DFT results

LiFe3Pd4Al8 in No. 166 by DFT-r2SCAN => cell volume per atom 13 Å3/atom
LiCa6Ni3O12 in C2 by DFT-r2SCAN => cell volume per atom 11 Å3/atom
Ba2(AsO4)F in No. 12 by DFT-r2SCAN => cell volume per atom 17 Å3/atom
Mn4Ni3Cu9 in No. 123 by DFT-r2SCAN => cell volume per atom 12 Å3/atom
CoPtGa2O6 in P-1 by r2SCAN+U => cell volume per atom 11 Å3/atom
MgCd2FeSn2O8 in No. 17 by r2SCAN+U => cell volume per atom 13 Å3/atom
Y2CoVN4 in No. 12 by DFT-r2SCAN => cell volume per atom 12 Å3/atom
SrRuO5 in No. 14 by DFT-r2SCAN => cell volume per atom 15 Å3/atom